DFT results

Crystal; Symmetry; Method; Result
LaCo2As2; I4/mmm, no. 139; r2SCAN meta-GGA; "mean force-constant self-term for La 98 N/m; mean force-constant self-term for Co 134 N/m; mean force-constant self-term for As 163 N/m"
LaCuSb2; P4/nmm, no. 129; r2SCAN+rVV10; "mean force-constant self-term for La 104 N/m; mean force-constant self-term for Cu 57 N/m; mean force-constant self-term for Sb 99 N/m"
TlSr2NbO6; P21/c; r2SCAN meta-GGA; "mean force-constant self-term for Tl 225 N/m; mean force-constant self-term for Sr 108 N/m; mean force-constant self-term for Nb 413 N/m; mean force-constant self-term for O 155 N/m"
CaLa2VO6; P21/c, no. 14; r2SCAN+U; "mean force-constant self-term for Ca 191 N/m; mean force-constant self-term for La 177 N/m; mean force-constant self-term for V 331 N/m; mean force-constant self-term for O 153 N/m"
Ca3MoN4; Pmn21; r2SCAN meta-GGA; "mean force-constant self-term for Ca 143 N/m; mean force-constant self-term for Mo 688 N/m; mean force-constant self-term for N 228 N/m"
Ca3F7; C2/m; r2SCAN meta-GGA; "mean force-constant self-term for Ca 122 N/m; mean force-constant self-term for F 82 N/m"
HfO2; Pca21; r2SCAN meta-GGA; "mean force-constant self-term for Hf 362 N/m; mean force-constant self-term for O 230 N/m"
AgBiZnO4; Imma, no. 74; r2SCAN meta-GGA; "mean force-constant self-term for Ag 69 N/m; mean force-constant self-term for Bi 372 N/m; mean force-constant self-term for Zn 112 N/m; mean force-constant self-term for O 145 N/m"
C4H12O14P2Zn; P-1, no. 2; r2SCAN+rVV10; "mean force-constant self-term for Zn 148 N/m; mean force-constant self-term for H 229 N/m; mean force-constant self-term for C 870 N/m; mean force-constant self-term for P 1060 N/m; mean force-constant self-term for O 462 N/m"
RbAgZrSeS2; P21/m, no. 11; r2SCAN+rVV10; "mean force-constant self-term for Rb 32 N/m; mean force-constant self-term for Ag 74 N/m; mean force-constant self-term for Zr 155 N/m; mean force-constant self-term for Se 100 N/m; mean force-constant self-term for S 116 N/m"
CrSbO5; C2/c; r2SCAN+U; "mean force-constant self-term for Cr 736 N/m; mean force-constant self-term for Sb 516 N/m; mean force-constant self-term for O 251 N/m"
Ba3SiO5; I4/mcm; r2SCAN meta-GGA; "mean force-constant self-term for Ba 99 N/m; mean force-constant self-term for Si 716 N/m; mean force-constant self-term for O 197 N/m"
Cu2WO4; P-1, no. 2; r2SCAN meta-GGA; "mean force-constant self-term for Cu 142 N/m; mean force-constant self-term for W 726 N/m; mean force-constant self-term for O 264 N/m"
Rb2PtH6; Fm-3m, no. 225; r2SCAN meta-GGA; "mean force-constant self-term for Rb 30 N/m; mean force-constant self-term for Pt 551 N/m; mean force-constant self-term for H 97 N/m"
Ba3AlS4Br; Pnma, no. 62; r2SCAN+rVV10; "mean force-constant self-term for Ba 66 N/m; mean force-constant self-term for Al 236 N/m; mean force-constant self-term for S 108 N/m; mean force-constant self-term for Br 47 N/m"
HgBeS2; I-42d, no. 122; r2SCAN meta-GGA; "mean force-constant self-term for Hg 75 N/m; mean force-constant self-term for Be 123 N/m; mean force-constant self-term for S 149 N/m"
anhydrite (calcium sulfate); Cmcm, no. 63; r2SCAN meta-GGA; "mean force-constant self-term for Ca 116 N/m; mean force-constant self-term for S 1266 N/m; mean force-constant self-term for O 368 N/m"
MgInAlSe4; I-4, no. 82; r2SCAN+rVV10; "mean force-constant self-term for Mg 97 N/m; mean force-constant self-term for In 147 N/m; mean force-constant self-term for Al 176 N/m; mean force-constant self-term for Se 125 N/m"
chalcopyrite GaAs0.5P0.5; -; r2SCAN meta-GGA; "mean force-constant self-term for Ga 162 N/m; mean force-constant self-term for As 189 N/m; mean force-constant self-term for P 198 N/m"
V3S; I-42m; r2SCAN meta-GGA; "mean force-constant self-term for V 186 N/m; mean force-constant self-term for S 228 N/m"
Mg2CdO3; P-3m1, no. 164; r2SCAN meta-GGA; "mean force-constant self-term for Mg 160 N/m; mean force-constant self-term for Cd 165 N/m; mean force-constant self-term for O 161 N/m"
cesium hexafluoroniobate; R-3, no. 148; r2SCAN meta-GGA; "mean force-constant self-term for Cs 29 N/m; mean force-constant self-term for Nb 698 N/m; mean force-constant self-term for F 142 N/m"
weberite-type La3NbO7; Pnma, no. 62; r2SCAN meta-GGA; "mean force-constant self-term for La 190 N/m; mean force-constant self-term for Nb 445 N/m; mean force-constant self-term for O 154 N/m"
LaSF; P63/mmc; r2SCAN meta-GGA; "mean force-constant self-term for La 145 N/m; mean force-constant self-term for S 84 N/m; mean force-constant self-term for F 95 N/m"